DFT results

When a sheet of PtV2S6 [C2/m] (1 layer) is calculated with DFT-LDA (remark: doubtful: it includes the strain energy of another functional's geometry), the enthalpy of formation is -0.79 eV/atom. We ran HSE06 hybrid DFT on a (010)-oriented surface of manganese cobalt boride MnCoB₂ [Pmc2₁] (7.9 Å slab) (remark: doubtful: the cells may be in different spin or electronic states, so their differences needn't come from the stated change) and found that its near-Fermi-level density of states (DOS, window half-width ≈ 0.2 eV) is 0.117 states/eV per atom and its spin polarisation of the electronic states near the Fermi level is 58.65 %.